DFT results

1. Ba3O (C2221): DFT (r2SCAN) ΔE_f -1.2 eV atom⁻¹
2. monoclinic Ag₇BiC₃₂N₂₄ (No. 8): r²SCAN+D4 ΔE_f 0.5 eV atom⁻¹
3. monoclinic CuZnGaO₂(SO₄) (No. 9): hybrid DFT (HSE06) ΔE_f -1.4 eV atom⁻¹
4. tetragonal RbGaTe₂ (No. 122): r²SCAN+rVV10 ΔE_f -0.8 eV atom⁻¹
5. tetragonal Be₇PbGe₈P₁₆ (No. 81): r²SCANh ΔE_f -0.2 eV atom⁻¹
6. monoclinic CsGaSe₂ (No. 15): DFT (r2SCAN) ΔE_f -1.2 eV atom⁻¹
7. triclinic Zr₃Ti₆SbO₂₀ (No. 1): DFT (r2SCAN) ΔE_f -3.2 eV atom⁻¹
8. monoclinic In₈Ge₆BPO₂₈ (No. 8): DFT (r2SCAN) ΔE_f -1.9 eV atom⁻¹
9. orthorhombic SrPdO₃ (No. 63): DFT (r2SCAN) ΔE_f -1.6 eV atom⁻¹
10. Na3Zn4InF12 (Pmc21): r²SCAN+rVV10 ΔE_f -2.7 eV atom⁻¹
11. B3C3N2 (P-6m2): DFT (r2SCAN) ΔE_f -0.6 eV atom⁻¹
12. monoclinic TiTaTe₄ (No. 10): r²SCAN+D4 ΔE_f -0.6 eV atom⁻¹
13. tetragonal RuSi₂O₆ (No. 136): DFT (r2SCAN) ΔE_f -2.2 eV atom⁻¹
14. monoclinic SbP₈ (No. 12): r²SCAN+rVV10 ΔE_f 0.0 eV atom⁻¹
15. trigonal Li₂TiAs₂ (No. 164): r²SCAN+rVV10 ΔE_f -0.8 eV atom⁻¹
16. Al2W3N6 (Cm): DFT (r2SCAN) ΔE_f -0.7 eV atom⁻¹
17. triclinic Ag₅CuV₂O₈ (No. 1): DFT (r2SCAN) ΔE_f -1.3 eV atom⁻¹
18. ZrSi2-type HfGe₂: DFT (r2SCAN) ΔE_f -0.5 eV atom⁻¹
19. hexagonal Rb₁₂Na₅MoBi₆ (No. 189): r²SCAN+rVV10 ΔE_f -0.3 eV atom⁻¹
20. tetragonal Cs₁₆Ag₇Bi₈InBr₄₈ (No. 79): HSEsol ΔE_f -1.2 eV atom⁻¹
21. rhombohedral Ge₃As₂Te₆ (No. 166): r²SCAN+rVV10 ΔE_f 0.0 eV atom⁻¹
22. trigonal ThAl₄C₄ (No. 164): DFT (r2SCAN) ΔE_f -0.3 eV atom⁻¹
23. tetragonal Fe₄ZnAl₃ (No. 139): revTPSS ΔE_f -0.2 eV atom⁻¹
24. SbO(PO4) (C2/c): r²SCAN+rVV10 ΔE_f -2.0 eV atom⁻¹
25. monoclinic Y₂Zn₂S₅ (No. 15): DFT (r2SCAN) ΔE_f -1.7 eV atom⁻¹
26. monoclinic CuNb₇S₁₆ (No. 13): r²SCAN+rVV10 ΔE_f -1.1 eV atom⁻¹
27. tetragonal Nb₂MoIn (No. 129): DFT (r2SCAN) ΔE_f 0.0 eV atom⁻¹
28. rhombohedral ThPaC₂ (No. 166): r²SCAN+rVV10 ΔE_f -0.5 eV atom⁻¹
29. trigonal Ac₃Ge₂C₁₂ (No. 164): r²SCAN+D4 ΔE_f -0.2 eV atom⁻¹
30. monoclinic BeGa₂SiN₄ (No. 7): DFT (r2SCAN) ΔE_f -1.0 eV atom⁻¹
31. tetragonal CaY₄Bi₄Te (No. 139): DFT (r2SCAN) ΔE_f -1.3 eV atom⁻¹
32. Mg22Ti6O27 (R-3m): DFT (r2SCAN) ΔE_f -2.8 eV atom⁻¹